Simulation summary

1. Au4Ag4Sn (I4/mmm, #139), neutral missing Au atom, 27-atom host supercell, chemical potentials taken from the elemental phases: HSE (remark: doubtful: it includes the strain energy of another functional's geometry) formation energy 0.61 eV